Computed values

When the neutral point defect Cd_Mg (site 1 of 2) in ordered Mg₀.₅Cd₀.₅Se₀.₇₅Te₀.₂₅ [Cm] (cell size N_atoms = 32) is calculated with HISS+SOC, the calculated largest energy gap near the Fermi level is 2.058 eV and the calculated electronic gap between occupied and empty levels is 2.058 eV.

We ran DD-r²SCANH on the neutral point defect Vac_Te (next to 3 Ge) in Bi₂Ge₂STe₄ [R3m] (cell size N_atoms = 36) and found that its calculated largest energy gap near the Fermi level is 0.538 eV and its calculated electronic gap between occupied and empty levels is 0.021 eV.